optB88-vdW on rev-vdW-DF2 geometries predicts that an ordered monolayer of the carboxylic acid C11H5F17O2 (R-COOH → RCOO* + ½ H2, R = 1H,1H,2H,2H-perfluorodecyl) on Ni(111) (clean surface) (1-molecule cell, 3.21 molecules/nm²) (remark: not checked against measurements; uncertain by about 0.2 μB) has a ΔM$_{spin}$ of the FM slab upon adsorption of 0.1 μB per molecule.